Computed values

According to PET-OMAD-S (machine-learned potential), RbMgAuTe2 (Cmme, orthorhombic) has a bulk modulus of 18 GPa. At the PET-OMat-S (machine-learned potential) level, TaNb5N6 (P-62m, hexagonal) shows a bulk modulus of 328 GPa. At the PET-OMat-S (machine-learned potential) level, Zr3Ir6FeCo2 (C2/m) (remark: not the ground state) shows a bulk modulus of 227 GPa. According to MACE-MPA-0 (machine-learned potential), Sc2CoRu2Ir (C2/m) has a bulk modulus of 185 GPa. At the HISS level, Ba2SrMn2O8 (R-3m, rhombohedral) shows a bulk modulus of 84 GPa. According to DFT-PBEsol, PbSiO4 (Cmmm, orthorhombic) has a bulk modulus of 199 GPa. According to PET-OMAD-S (machine-learned potential), Cd2HgZnSe4 (P-4m2) has a bulk modulus of 53 GPa. At the PET-MAD-S 1.6 (machine-learned potential) level, Ru4PdSi5 (P4/mmm, tetragonal) shows a bulk modulus of 208 GPa. At the HSE12 level, SrAuCuGe2 (I-4m2, tetragonal) shows a bulk modulus of 79 GPa. At the PET-OMAD-S (machine-learned potential) level, MgHg3S2Te2 (R3m, rhombohedral) shows a bulk modulus of 46 GPa. According to MACE-MPA-0 (machine-learned potential), Zn3HgS3Se (Amm2, orthorhombic) has a bulk modulus of 62 GPa. According to DFT-PBEsol, AuCuInGaSe4 (I-4, tetragonal) has a bulk modulus of 65 GPa.